Computed values

With r²SCAN+D3(BJ)-ATM, we obtain for Au₈BaCaSr₂ [#12] a density of states within about 0.4 eV of the Fermi level of 0.333 states/eV per atom. Calculations on CoFe₂Ge [#123] (biaxial ε_∥ = -0.5%, (100) plane) with DFT (PBEsol) yield a volume of 11.3 Å³ per atom. With DFT (r2SCAN), we obtain for beryllium oxide [#176] (at a pressure of 4.5 GPa) a lattice constant a of 6.341 Å, a lattice constant c of 2.731 Å, a density of 2.621 g/cm³, a mean distance to the nearest neighbour of 1.563 Å, a shortest distance from O to its first shell of neighbours of 1.563 Å and a longest distance from O to its first shell of neighbours of 1.728 Å. In the lab, BeO (wurtzite, P63mc) at ambient pressure shows a density of 3.02 g/cm³ (ceramic, 298 K). With hybrid DFT (HSE06), we obtain for Ga3PN2 [Cmc21] a calculated smallest direct gap of 2.902 eV. Calculations on Ga₅InP₅Sb [#156] (biaxial ε_∥ = +2.4%, (0001) plane) with DFT (PBEsol) yield a lowest optical phonon at the zone centre (negative if imaginary) of 35.86 cm⁻¹. Calculations on BIn₂N₅Y₂ [#166] with PET-OMAD-S (machine-learned potential) (remark: doubtful: the cell is unstable against strain in DFT) yield an elastic constant C11 of 103.9 GPa, an elastic constant C12 of 325.7 GPa, an elastic constant C13 of 120.8 GPa, an elastic constant C33 of 273.4 GPa and an elastic constant C44 of 65.50 GPa. Calculations on AlCl₆Sc [#5] with r²SCAN+D3(BJ)-ATM+SOC yield a hole mass (harmonic mean over directions) of 1.636 m_e. Calculations on Au₂NaTe₂Tl [#164] with PET-OMAD-S (machine-learned potential) yield an energy of formation of -0.28 eV per atom.